{"formula": "Ga₄SrBaO₈", "sg": "P1, #1", "case": "using the BaSrAl₄O₈ cell parameters", "xc": "DFT-r2SCAN", "direction-averaged hole mass mh (harmonic mean) [mₑ]": 1.333}
{"formula": "ordered Cd₀.₄Zn₀.₆Te", "sg": "I4̄m2, #119", "xc": "DFT-r2SCAN", "direction-averaged hole mass mh (harmonic mean) [mₑ]": 0.226}
{"formula": "rock-salt CsF", "sg": "Fm3̄m, #225", "xc": "SCAN", "direction-averaged hole mass mh (harmonic mean) [mₑ]": 1.962}
{"formula": "CuBiBaSe₃", "sg": "Cmcm, #63", "case": "using the BaBiCuTe₃ cell parameters", "xc": "HLE16", "direction-averaged hole mass mh (harmonic mean) [mₑ]": 2.747}
{"formula": "HgCd₂Mg₂Te₅", "sg": "Cm, #8", "case": "+2% equibiaxial strain in (001), other strain components zero", "xc": "DFT (LDA)", "direction-averaged hole mass mh (harmonic mean) [mₑ]": 0.213}
{"formula": "Ba2La2O5", "sg": "P21/c", "case": "+1.5% biaxial strain in the (001) plane", "xc": "DFT-r2SCAN", "remark": "doubtful", "direction-averaged hole mass mh (harmonic mean) [mₑ]": 3.059}
{"formula": "palmierite-type Nb₂Ba₃O₈", "xc": "DFT-r2SCAN", "direction-averaged hole mass mh (harmonic mean) [mₑ]": 1.710}
{"formula": "Fr2NaLiS2", "sg": "P-4m2", "xc": "MVS", "direction-averaged hole mass mh (harmonic mean) [mₑ]": 1.410}